compound & case & functional & As–C interatomic distance (central atom to ligand) [Å] & distance between the arsenic and nitrogen atoms [Å] & angle subtended at As by two C atoms [deg] & smallest angle between As–C and As–N bonds at the same As atom [deg] & widest C–As–N angle [deg] \\
\hline
gaseous AsMe2(NiPr2) & name: (diisopropylamino)dimethylarsine & ωB97X-D3(BJ) & 1.954 & 1.834 & 97 & 100 & 102 \\